First-principles data

Crystal	Case	Functional	Remark	Bond length O-O [Å]	Bond length O-Ge (to the surface) [Å]	Height above the adsorbate-free surface's top heavy atom [Å]
hydrogen-passivated Ge(100)-2×1 surface with a single H on every dimer atom	O atom (in HO3; bonded to O, and to Ge of the surface) of reacted O3 (turned into HO3 (with H from the slab, on Ge)), 0.78 nm⁻² coverage	r²SCAN+rVV10	other products may be lower	1.43	1.84	1.6